Calculated properties

ring-C6 adsorbed on Al-terminated RuAl(100), ring-C6: a ring of bare carbon atoms
functional: rev-vdW-DF2
shortest C-Al distance (adsorbate C, surface Al): 2.07 angstrom
shortest C-Ru distance (adsorbate C, surface Ru): 2.23 angstrom
maximum C-C bond length within the adsorbate: 1.49 angstrom